Relaxed structures from a DFT study of these cases:
- the reaction Ga(SCH3)* + F* + CH3SH(g) → Ga(SCH3)2* + HF(g) at a top Ga atom (originally bonded to 5 F) on GaF3(01-12) at its fivefold site
- the reaction Ga(SCH3)2* + F* → Ga vacancy + GaF(SCH3)2(g) at a top Ga atom (originally bonded to 5 F) on GaF3(01-12) at its fivefold site
- the reaction Ga* + 3 F* → Ga vacancy + GaF3(g) at a top Ga atom (originally bonded to 5 F) on GaF3(01-12) at its fivefold site
- the reaction Ga* + 3 F* + 2 CH3SH(g) → Ga vacancy + GaF(SCH3)2(g) + 2 HF(g) at a top Ga atom (originally bonded to 5 F) on GaF3(01-12) at its fivefold site
- the vacancy left by removing a top Ga atom (originally bonded to 5 F) and 3 F on GaF3(01-12) at its fivefold site
- the etch reaction GaF3(s) + 2 CH3SH(g) → GaF(SCH3)2(g) + 2 HF(g) of bulk GaF3 (R-3c)
- a top Ga atom (originally bonded to 5 F) carrying 1 SCH3 (the surface has 1 F fewer) on GaF3(01-12) at its fivefold site
- a top Ga atom (originally bonded to 5 F) carrying 2 SCH3 (the surface has 2 F fewer) on GaF3(01-12) at its fivefold site

They can include metastable forms and reference structures, such as a clean host or a free molecule. Learned potentials proposed many of the starting structures, and made any amorphous part.

A slab (C2F142Ga48H6S2), relaxed in r2SCAN+rVV10 with the first 56 atoms held:
200
Lattice="14.2072 0 0 0.9766 14.1736 0 0 0 30" pbc="T T F"
F 6.819 0.623 6
F 13.922 0.623 6
F 3.511 4.167 6.001
F 10.614 4.166 6
F 7.306 7.71 6
F 14.411 7.71 6
F 3.999 11.253 6
F 11.103 11.253 6
F 2.131 0.551 7.268
F 9.235 0.551 7.268
F 4.355 1.89 7.332
F 11.459 1.89 7.331
F 5.927 4.095 7.269
F 13.031 4.095 7.268
F 1.047 5.433 7.332
F 8.151 5.433 7.331
F 2.62 7.638 7.269
F 9.723 7.638 7.268
F 4.843 8.977 7.332
F 11.947 8.977 7.331
F 6.415 11.182 7.269
F 13.519 11.181 7.269
F 1.536 12.52 7.332
F 8.639 12.52 7.331
Ga 0.254 0.226 7.605
Ga 7.357 0.226 7.605
Ga 4.05 3.77 7.606
Ga 11.153 3.77 7.605
Ga 0.742 7.313 7.606
Ga 7.846 7.313 7.605
Ga 4.538 10.857 7.606
Ga 11.642 10.857 7.605
Ga 3.792 0.278 8.02
Ga 10.896 0.278 8.02
Ga 0.484 3.821 8.02
Ga 7.588 3.821 8.02
Ga 4.28 7.365 8.02
Ga 11.384 7.365 8.02
Ga 0.973 10.908 8.02
Ga 8.076 10.908 8.02
F 7.137 2.047 8.249
F 14.241 2.047 8.249
F 2.252 3.317 8.225
F 9.355 3.317 8.225
F 3.829 5.591 8.25
F 10.933 5.591 8.249
F 6.048 6.86 8.226
F 13.151 6.86 8.225
F 7.626 9.134 8.249
F 14.729 9.134 8.25
F 2.74 10.403 8.226
F 9.844 10.403 8.225
F 4.318 12.678 8.249
F 11.421 12.678 8.249
F 6.536 13.947 8.225
F 13.639 13.947 8.225
F 4.578 3.436 9.458
F 11.679 3.439 9.457
F 1.221 7.039 9.521
F 8.368 6.986 9.457
F 5.06 10.534 9.468
F 12.165 10.541 9.467
F 1.749 14.075 9.467
F 8.86 14.074 9.464
F 3.423 0.876 9.712
F 10.521 0.881 9.708
F 7.218 4.424 9.709
F 14.311 4.408 9.706
F 3.921 7.969 9.71
F 11.007 8 9.692
F 7.703 11.513 9.709
F 14.823 11.475 9.729
F 11.896 5.796 10.832
F 6.259 7.973 10.849
F 5.776 0.88 10.857
F 12.876 0.896 10.867
F 1.014 2.233 10.854
F 8.125 2.241 10.867
F 2.466 4.417 10.871
F 9.571 4.435 10.854
F 4.837 5.773 10.858
F 8.601 9.334 10.866
F 2.951 11.509 10.888
F 10.052 11.532 10.856
F 5.299 12.866 10.878
F 12.401 12.881 10.869
F 13.369 8.007 10.951
F 1.504 9.323 10.966
Ga 0.472 0.464 11.224
Ga 7.58 0.465 11.213
Ga 4.277 4.005 11.202
Ga 11.377 4.018 11.201
Ga 8.052 7.554 11.204
Ga 4.753 11.086 11.222
Ga 11.857 11.107 11.218
Ga 0.962 7.553 11.352
Ga 11.602 7.578 11.436
Ga 4.032 0.466 11.477
Ga 11.134 0.48 11.475
Ga 0.719 4.004 11.469
Ga 7.832 4.015 11.473
Ga 4.52 7.546 11.478
Ga 1.208 11.097 11.526
Ga 8.315 11.104 11.476
F 2.224 0.055 11.831
F 9.326 0.058 11.831
F 3.749 2.296 11.839
F 10.832 2.308 11.826
F 6.028 3.581 11.819
F 13.109 3.597 11.833
F 7.529 5.841 11.839
F 14.576 5.813 11.808
F 2.742 7.086 11.811
F 9.791 7.143 11.795
F 11.296 9.408 11.825
F 6.508 10.683 11.83
F 0.904 12.936 11.831
F 8.024 12.932 11.845
F 4.239 9.375 11.853
F 13.592 10.704 11.86
F 0.113 1.119 12.996
F 7.217 1.103 12.985
F 3.935 4.633 12.971
F 11.038 4.655 12.978
F 7.692 8.195 12.978
F 4.4 11.725 12.995
F 11.477 11.755 12.99
F 4.587 0.124 13.231
F 11.674 0.116 13.23
F 1.191 3.556 13.221
F 8.406 3.666 13.219
F 5.089 7.202 13.229
F 12.039 7.199 13.178
F 0.743 8.097 13.161
F 8.865 10.756 13.233
F 1.723 10.792 13.293
F 1.637 5.839 14.05
F 2.521 1.051 14.45
F 11.949 2.43 14.384
F 6.34 4.585 14.386
F 12.433 9.541 14.442
F 6.785 11.653 14.439
F 2.056 13.118 14.372
F 9.594 1.021 14.464
F 4.964 2.415 14.453
F 8.692 5.982 14.462
F 10.056 8.159 14.47
F 5.358 9.515 14.514
F 13.855 11.742 14.508
F 9.159 13.062 14.478
Ga 4.559 4.208 14.63
F 3.023 8.012 14.559
Ga 0.72 0.736 14.682
Ga 7.795 0.688 14.669
Ga 11.562 4.212 14.666
Ga 8.266 7.775 14.658
Ga 4.989 11.326 14.676
Ga 12.068 11.348 14.669
F 13.393 4.47 14.768
Ga 1.102 4.273 15.04
Ga 1.228 7.477 14.979
Ga 11.846 7.756 15.021
Ga 4.317 0.676 15.085
Ga 11.406 0.685 15.075
Ga 8.107 4.214 15.072
F 13.568 7.068 15.074
Ga 4.801 7.728 15.095
Ga 8.578 11.296 15.087
Ga 1.48 11.401 15.169
F 2.923 3.692 15.295
F 6.166 0.224 15.384
F 13.274 0.324 15.372
F 7.629 2.368 15.421
F 9.934 3.73 15.377
F 4.368 5.848 15.446
F 11.317 5.883 15.4
F 6.651 7.282 15.363
F 8.097 9.449 15.428
F 3.371 10.916 15.423
F 10.436 10.88 15.389
F 4.844 13.012 15.433
F 0.632 2.428 15.512
F 11.896 13.028 15.452
S 0.75 9.42 16.171
F 3.969 1.265 16.689
F 11.105 1.316 16.675
F 7.73 4.775 16.678
F 11.627 8.236 16.688
F 8.215 11.845 16.701
F 1.336 12.33 16.675
S 1.367 5.751 16.815
F 4.578 8.234 16.76
H 13.147 5.76 17.053
H 2.856 9.166 17.37
C 1.827 9.383 17.64
C 13.997 5.856 17.718
H 1.735 10.365 18.099
H 13.952 6.83 18.2
H 1.437 8.62 18.309
H 13.995 5.072 18.471

A slab (C2F142Ga48H6S2), relaxed in r2SCAN+rVV10 with the first 56 atoms held:
200
Lattice="14.2072 0 0 0.9766 14.1736 0 0 0 30" pbc="T T F"
F 6.819 0.623 6
F 13.922 0.623 6
F 3.511 4.167 6.001
F 10.614 4.166 6
F 7.306 7.71 6
F 14.411 7.71 6
F 3.999 11.253 6
F 11.103 11.253 6
F 2.131 0.551 7.268
F 9.235 0.551 7.268
F 4.355 1.89 7.332
F 11.459 1.89 7.331
F 5.927 4.095 7.269
F 13.031 4.095 7.268
F 1.047 5.433 7.332
F 8.151 5.433 7.331
F 2.62 7.638 7.269
F 9.723 7.638 7.268
F 4.843 8.977 7.332
F 11.947 8.977 7.331
F 6.415 11.182 7.269
F 13.519 11.181 7.269
F 1.536 12.52 7.332
F 8.639 12.52 7.331
Ga 0.254 0.226 7.605
Ga 7.357 0.226 7.605
Ga 4.05 3.77 7.606
Ga 11.153 3.77 7.605
Ga 0.742 7.313 7.606
Ga 7.846 7.313 7.605
Ga 4.538 10.857 7.606
Ga 11.642 10.857 7.605
Ga 3.792 0.278 8.02
Ga 10.896 0.278 8.02
Ga 0.484 3.821 8.02
Ga 7.588 3.821 8.02
Ga 4.28 7.365 8.02
Ga 11.384 7.365 8.02
Ga 0.973 10.908 8.02
Ga 8.076 10.908 8.02
F 7.137 2.047 8.249
F 14.241 2.047 8.249
F 2.252 3.317 8.225
F 9.355 3.317 8.225
F 3.829 5.591 8.25
F 10.933 5.591 8.249
F 6.048 6.86 8.226
F 13.151 6.86 8.225
F 7.626 9.134 8.249
F 14.729 9.134 8.25
F 2.74 10.403 8.226
F 9.844 10.403 8.225
F 4.318 12.678 8.249
F 11.421 12.678 8.249
F 6.536 13.947 8.225
F 13.639 13.947 8.225
F 4.586 3.425 9.448
F 11.678 3.45 9.467
F 1.209 7.035 9.521
F 8.372 6.994 9.465
F 5.068 10.53 9.457
F 12.159 10.538 9.468
F 1.755 14.071 9.457
F 8.857 14.074 9.464
F 3.414 0.876 9.709
F 10.515 0.882 9.707
F 7.226 4.423 9.712
F 14.312 4.41 9.71
F 3.914 7.983 9.7
F 11.05 7.957 9.727
F 7.7 11.51 9.71
F 14.796 11.495 9.711
F 12.867 0.897 10.847
F 2.466 4.398 10.841
F 4.842 5.768 10.834
F 6.263 7.964 10.833
F 2.949 11.509 10.832
F 5.768 0.877 10.856
F 1.023 2.235 10.858
F 8.123 2.242 10.869
F 9.577 4.433 10.863
F 11.927 5.793 10.903
F 8.604 9.329 10.887
F 10.043 11.52 10.854
F 5.29 12.864 10.869
F 12.392 12.879 10.875
F 13.37 7.99 10.974
F 1.498 9.314 10.984
Ga 0.465 0.47 11.202
Ga 7.574 0.467 11.212
Ga 4.277 4.003 11.184
Ga 11.383 4.016 11.219
Ga 8.059 7.552 11.221
Ga 4.745 11.085 11.204
Ga 11.847 11.1 11.219
Ga 0.957 7.537 11.355
Ga 4.023 0.462 11.473
Ga 11.128 0.481 11.474
Ga 0.724 4.001 11.473
Ga 7.836 4.015 11.481
Ga 4.519 7.541 11.454
Ga 11.621 7.566 11.529
Ga 1.197 11.111 11.47
Ga 8.304 11.104 11.478
F 2.211 0.051 11.825
F 9.319 0.059 11.83
F 3.746 2.292 11.832
F 10.833 2.306 11.836
F 6.024 3.584 11.813
F 13.121 3.577 11.838
F 7.534 5.839 11.846
F 2.739 7.04 11.754
F 9.804 7.132 11.818
F 4.25 9.373 11.832
F 6.496 10.685 11.824
F 13.591 10.702 11.838
F 0.894 12.95 11.811
F 8.017 12.934 11.84
F 0.41 5.796 11.862
F 11.307 9.404 11.857
F 3.908 4.637 12.943
F 0.095 1.124 12.969
F 7.206 1.113 12.98
F 11.032 4.65 12.993
F 7.64 8.188 12.99
F 4.375 11.714 12.983
F 11.445 11.761 12.981
F 4.557 0.084 13.224
F 11.664 0.145 13.235
F 1.232 3.643 13.242
F 8.403 3.679 13.231
F 5.128 7.192 13.193
F 0.656 8.002 13.174
F 8.827 10.763 13.242
F 1.785 10.893 13.202
F 12.137 7.265 13.302
F 3.031 8.245 14.012
F 9.99 8.132 14.321
F 2.499 1.058 14.433
F 4.943 2.373 14.374
F 11.986 2.468 14.442
F 6.323 4.518 14.384
F 6.728 11.647 14.417
F 13.82 11.767 14.374
F 9.586 1.031 14.46
F 1.682 5.915 14.489
F 8.566 6.011 14.544
F 2.067 13.139 14.471
F 9.134 13.075 14.459
Ga 4.532 4.153 14.587
F 13.397 4.616 14.648
F 12.386 9.604 14.636
Ga 7.781 0.695 14.663
Ga 0.687 0.754 14.653
Ga 11.575 4.251 14.69
Ga 8.202 7.811 14.692
F 5.291 9.543 14.7
Ga 4.927 11.361 14.682
Ga 12.029 11.402 14.67
Ga 4.62 7.729 14.993
Ga 1.424 7.788 14.97
Ga 1.414 11.421 15.037
Ga 4.297 0.678 15.069
Ga 11.398 0.717 15.083
Ga 1.064 4.222 15.098
Ga 8.088 4.203 15.099
Ga 8.53 11.324 15.086
Ga 11.739 7.81 15.178
F 0.994 9.63 15.24
F 2.918 3.679 15.31
F 6.143 0.22 15.362
F 13.251 0.276 15.351
F 7.618 2.354 15.442
F 9.921 3.742 15.367
F 4.401 5.816 15.352
F 11.239 5.9 15.404
F 6.504 7.424 15.419
F 3.281 10.967 15.403
F 10.379 10.96 15.393
F 0.531 2.39 15.451
F 8.083 9.475 15.464
F 4.806 13.028 15.46
F 11.896 13.056 15.471
S 13.754 7.245 16.222
F 3.977 1.304 16.664
F 11.076 1.315 16.688
F 7.66 4.732 16.707
F 10.915 8.305 16.669
F 1.011 11.928 16.665
F 8.117 11.892 16.682
F 0.93 4.627 16.798
S 3.182 8.069 16.763
H 13.982 9.47 17.212
H 2.703 5.783 17.452
C 13.794 8.464 17.576
C 3.285 6.608 17.853
H 4.328 6.33 17.975
H 12.828 8.401 18.069
H 14.586 8.156 18.255
H 2.88 6.921 18.813

A slab (C2F142Ga48H6S2), relaxed in r2SCAN+rVV10 with the first 56 atoms held:
200
Lattice="14.2072 0 0 0.9766 14.1736 0 0 0 30" pbc="T T F"
F 6.819 0.623 6
F 13.922 0.623 6
F 3.511 4.167 6.001
F 10.614 4.166 6
F 7.306 7.71 6
F 14.411 7.71 6
F 3.999 11.253 6
F 11.103 11.253 6
F 2.131 0.551 7.268
F 9.235 0.551 7.268
F 4.355 1.89 7.332
F 11.459 1.89 7.331
F 5.927 4.095 7.269
F 13.031 4.095 7.268
F 1.047 5.433 7.332
F 8.151 5.433 7.331
F 2.62 7.638 7.269
F 9.723 7.638 7.268
F 4.843 8.977 7.332
F 11.947 8.977 7.331
F 6.415 11.182 7.269
F 13.519 11.181 7.269
F 1.536 12.52 7.332
F 8.639 12.52 7.331
Ga 0.254 0.226 7.605
Ga 7.357 0.226 7.605
Ga 4.05 3.77 7.606
Ga 11.153 3.77 7.605
Ga 0.742 7.313 7.606
Ga 7.846 7.313 7.605
Ga 4.538 10.857 7.606
Ga 11.642 10.857 7.605
Ga 3.792 0.278 8.02
Ga 10.896 0.278 8.02
Ga 0.484 3.821 8.02
Ga 7.588 3.821 8.02
Ga 4.28 7.365 8.02
Ga 11.384 7.365 8.02
Ga 0.973 10.908 8.02
Ga 8.076 10.908 8.02
F 7.137 2.047 8.249
F 14.241 2.047 8.249
F 2.252 3.317 8.225
F 9.355 3.317 8.225
F 3.829 5.591 8.25
F 10.933 5.591 8.249
F 6.048 6.86 8.226
F 13.151 6.86 8.225
F 7.626 9.134 8.249
F 14.729 9.134 8.25
F 2.74 10.403 8.226
F 9.844 10.403 8.225
F 4.318 12.678 8.249
F 11.421 12.678 8.249
F 6.536 13.947 8.225
F 13.639 13.947 8.225
F 4.587 3.426 9.449
F 11.678 3.449 9.466
F 1.209 7.037 9.524
F 8.373 6.993 9.464
F 5.069 10.527 9.453
F 12.159 10.537 9.468
F 1.755 14.07 9.457
F 8.857 14.074 9.464
F 3.414 0.875 9.709
F 10.514 0.881 9.707
F 7.225 4.422 9.712
F 14.315 4.41 9.712
F 3.918 7.979 9.703
F 11.052 7.959 9.727
F 7.698 11.511 9.709
F 14.791 11.499 9.708
F 12.866 0.894 10.845
F 2.467 4.402 10.842
F 4.844 5.772 10.844
F 6.265 7.968 10.833
F 2.946 11.509 10.831
F 5.767 0.875 10.858
F 1.023 2.236 10.858
F 8.123 2.241 10.87
F 9.576 4.431 10.862
F 11.927 5.794 10.9
F 8.605 9.33 10.883
F 10.043 11.522 10.852
F 5.29 12.863 10.866
F 12.391 12.878 10.876
F 13.372 7.993 10.98
F 1.497 9.316 10.976
Ga 0.464 0.471 11.201
Ga 7.574 0.467 11.211
Ga 4.277 4.003 11.185
Ga 11.383 4.016 11.217
Ga 8.059 7.552 11.22
Ga 4.745 11.085 11.196
Ga 11.845 11.099 11.217
Ga 0.96 7.54 11.361
Ga 4.022 0.462 11.473
Ga 11.127 0.48 11.473
Ga 0.725 4.003 11.477
Ga 7.835 4.015 11.481
Ga 4.524 7.544 11.463
Ga 11.622 7.565 11.528
Ga 1.193 11.11 11.463
Ga 8.305 11.103 11.475
F 2.21 0.051 11.826
F 9.319 0.057 11.83
F 3.746 2.29 11.83
F 10.835 2.305 11.836
F 6.025 3.584 11.815
F 13.121 3.578 11.836
F 7.533 5.84 11.845
F 2.742 7.049 11.766
F 9.804 7.132 11.816
F 4.248 9.379 11.834
F 6.495 10.683 11.818
F 13.588 10.704 11.84
F 0.896 12.948 11.813
F 8.017 12.932 11.841
F 0.411 5.8 11.865
F 11.305 9.404 11.857
F 3.912 4.631 12.942
F 0.091 1.126 12.966
F 7.204 1.109 12.98
F 11.029 4.647 12.989
F 7.645 8.193 12.988
F 4.371 11.712 12.975
F 11.444 11.76 12.983
F 4.55 0.078 13.225
F 11.666 0.139 13.233
F 1.232 3.643 13.243
F 8.393 3.675 13.233
F 5.137 7.233 13.205
F 0.67 8.02 13.181
F 8.838 10.763 13.236
F 1.76 10.869 13.202
F 12.135 7.265 13.3
F 3.042 8.242 14.045
F 9.988 8.131 14.321
F 2.495 1.044 14.442
F 9.587 1.03 14.446
F 4.939 2.369 14.365
F 11.993 2.461 14.439
F 6.318 4.509 14.421
F 6.734 11.651 14.368
F 13.814 11.752 14.403
F 1.68 5.916 14.476
F 8.562 6.006 14.527
F 2.046 13.14 14.451
F 9.136 13.074 14.472
Ga 4.522 4.148 14.592
F 13.395 4.616 14.626
F 12.379 9.605 14.642
Ga 7.784 0.698 14.663
Ga 0.679 0.758 14.652
Ga 11.58 4.248 14.685
Ga 8.2 7.803 14.689
Ga 4.94 11.381 14.668
Ga 12.012 11.398 14.675
F 5.295 9.565 14.823
Ga 4.624 7.744 15.029
Ga 1.43 7.78 14.984
Ga 1.408 11.422 15.022
Ga 4.299 0.684 15.07
Ga 11.396 0.717 15.079
Ga 1.065 4.229 15.107
Ga 8.095 4.199 15.105
Ga 8.521 11.321 15.077
Ga 11.73 7.803 15.178
F 2.911 3.664 15.307
F 4.369 5.823 15.309
F 1.042 9.622 15.313
F 6.145 0.221 15.357
F 13.247 0.268 15.354
F 0.523 2.389 15.447
F 9.929 3.726 15.353
F 11.225 5.895 15.398
F 6.508 7.419 15.424
F 3.282 10.997 15.359
F 10.365 10.961 15.407
F 7.623 2.35 15.45
F 8.079 9.473 15.451
F 4.827 13.028 15.476
F 11.89 13.054 15.47
S 13.742 7.221 16.195
F 3.983 1.299 16.669
F 11.062 1.307 16.684
F 7.718 4.74 16.719
F 10.914 8.306 16.672
F 1.073 11.91 16.677
F 8.058 11.873 16.666
F 0.897 4.626 16.797
S 3.179 7.702 16.843
H 13.907 9.411 17.266
H 2.421 9.971 17.386
C 13.784 8.383 17.594
C 3.181 9.288 17.747
H 4.163 9.748 17.674
H 12.844 8.257 18.123
H 14.616 8.079 18.226
H 2.993 9.032 18.788

A slab (C2F142Ga48H6S2), relaxed in r2SCAN+rVV10 with the first 56 atoms held:
200
Lattice="14.2072 0 0 0.9766 14.1736 0 0 0 30" pbc="T T F"
F 6.819 0.623 6
F 13.922 0.623 6
F 3.511 4.167 6.001
F 10.614 4.166 6
F 7.306 7.71 6
F 14.411 7.71 6
F 3.999 11.253 6
F 11.103 11.253 6
F 2.131 0.551 7.268
F 9.235 0.551 7.268
F 4.355 1.89 7.332
F 11.459 1.89 7.331
F 5.927 4.095 7.269
F 13.031 4.095 7.268
F 1.047 5.433 7.332
F 8.151 5.433 7.331
F 2.62 7.638 7.269
F 9.723 7.638 7.268
F 4.843 8.977 7.332
F 11.947 8.977 7.331
F 6.415 11.182 7.269
F 13.519 11.181 7.269
F 1.536 12.52 7.332
F 8.639 12.52 7.331
Ga 0.254 0.226 7.605
Ga 7.357 0.226 7.605
Ga 4.05 3.77 7.606
Ga 11.153 3.77 7.605
Ga 0.742 7.313 7.606
Ga 7.846 7.313 7.605
Ga 4.538 10.857 7.606
Ga 11.642 10.857 7.605
Ga 3.792 0.278 8.02
Ga 10.896 0.278 8.02
Ga 0.484 3.821 8.02
Ga 7.588 3.821 8.02
Ga 4.28 7.365 8.02
Ga 11.384 7.365 8.02
Ga 0.973 10.908 8.02
Ga 8.076 10.908 8.02
F 7.137 2.047 8.249
F 14.241 2.047 8.249
F 2.252 3.317 8.225
F 9.355 3.317 8.225
F 3.829 5.591 8.25
F 10.933 5.591 8.249
F 6.048 6.86 8.226
F 13.151 6.86 8.225
F 7.626 9.134 8.249
F 14.729 9.134 8.25
F 2.74 10.403 8.226
F 9.844 10.403 8.225
F 4.318 12.678 8.249
F 11.421 12.678 8.249
F 6.536 13.947 8.225
F 13.639 13.947 8.225
F 4.585 3.441 9.452
F 11.672 3.442 9.46
F 1.221 7.039 9.519
F 8.365 6.983 9.458
F 5.072 10.513 9.455
F 12.164 10.544 9.471
F 1.713 14.1 9.488
F 8.866 14.078 9.47
F 3.425 0.909 9.688
F 10.532 0.873 9.717
F 7.215 4.42 9.711
F 14.312 4.401 9.71
F 3.917 7.96 9.713
F 11 8.002 9.691
F 7.713 11.509 9.714
F 14.821 11.474 9.728
F 5.791 0.869 10.838
F 11.886 5.798 10.834
F 5.331 12.844 10.825
F 12.877 0.908 10.925
F 1.022 2.232 10.898
F 8.122 2.237 10.886
F 2.465 4.411 10.881
F 9.561 4.436 10.857
F 4.826 5.762 10.88
F 6.253 7.961 10.852
F 13.363 8.011 10.942
F 8.602 9.329 10.871
F 2.96 11.487 10.866
F 10.058 11.532 10.868
F 12.404 12.886 10.886
F 1.507 9.322 10.963
Ga 7.585 0.459 11.228
Ga 4.274 3.994 11.198
Ga 11.368 4.019 11.204
Ga 8.049 7.55 11.204
Ga 4.762 11.078 11.198
Ga 11.866 11.109 11.225
Ga 0.475 0.463 11.287
Ga 0.954 7.557 11.348
Ga 4.034 0.442 11.42
Ga 11.598 7.582 11.434
Ga 11.134 0.485 11.494
Ga 0.708 4.006 11.475
Ga 7.827 4.012 11.476
Ga 4.512 7.541 11.481
Ga 1.215 11.098 11.52
Ga 8.323 11.099 11.484
F 3.225 14.125 11.718
F 3.794 2.274 11.806
F 10.813 2.314 11.83
F 6.025 3.581 11.825
F 13.095 3.607 11.839
F 7.526 5.837 11.846
F 14.569 5.823 11.803
F 2.732 7.09 11.817
F 9.786 7.143 11.797
F 11.296 9.41 11.828
F 6.514 10.676 11.827
F 0.896 12.918 11.845
F 9.326 0.064 11.855
F 4.246 9.371 11.852
F 13.599 10.692 11.86
F 8.029 12.926 11.855
F 7.209 1.1 13.015
F 3.904 4.565 12.996
F 11.007 4.664 12.981
F 7.676 8.191 12.978
F 4.418 11.728 12.969
F 11.488 11.762 13
F 0.184 1.056 13.066
F 4.647 0.079 13.154
F 1.153 3.62 13.237
F 8.382 3.661 13.236
F 5.066 7.161 13.231
F 12.042 7.204 13.174
F 0.73 8.124 13.156
F 8.874 10.747 13.245
F 11.642 0.125 13.265
F 1.766 10.814 13.284
F 2.58 1.269 13.858
F 1.62 5.886 14.061
F 11.896 2.447 14.376
F 6.274 4.499 14.38
F 10.042 8.156 14.43
F 5.374 9.47 14.441
F 12.435 9.558 14.448
F 6.795 11.589 14.447
F 2.226 13.152 14.39
F 8.663 5.966 14.464
F 13.897 11.765 14.456
F 9.027 13.066 14.52
F 3.02 8.032 14.561
Ga 5.002 11.269 14.632
Ga 7.702 0.685 14.728
F 9.543 0.941 14.65
Ga 4.491 4.23 14.678
Ga 11.508 4.221 14.674
Ga 8.258 7.763 14.651
Ga 12.109 11.369 14.671
Ga 0.97 0.79 14.796
F 4.8 2.389 14.828
F 13.336 4.503 14.793
Ga 4.058 0.624 14.898
Ga 1.211 7.532 14.977
Ga 11.824 7.769 15.012
Ga 11.498 0.683 15.106
Ga 8.065 4.204 15.076
Ga 1.034 4.347 15.051
F 13.549 7.104 15.084
Ga 4.795 7.732 15.09
Ga 8.585 11.266 15.11
Ga 1.522 11.463 15.137
F 13.407 0.38 15.337
F 5.965 0.319 15.4
F 9.889 3.737 15.409
F 2.857 3.788 15.376
F 11.273 5.901 15.396
F 6.642 7.268 15.355
F 3.405 10.894 15.42
F 10.453 10.924 15.385
F 4.893 12.974 15.371
F 7.565 2.369 15.459
F 0.658 2.515 15.506
F 4.367 5.873 15.487
F 8.113 9.421 15.455
F 11.985 13.023 15.503
F 2.588 0.748 16.104
S 0.755 9.483 16.15
F 11.247 1.325 16.709
F 7.642 4.783 16.666
F 4.601 8.29 16.743
F 11.571 8.263 16.672
F 8.206 11.804 16.726
F 1.359 12.36 16.658
S 1.315 5.839 16.826
H 13.113 5.654 17.14
H 2.845 9.158 17.356
C 1.827 9.426 17.622
C 13.944 6.046 17.715
H 13.772 7.107 17.881
H 1.782 10.421 18.058
H 1.402 8.697 18.309
H 14.034 5.524 18.665
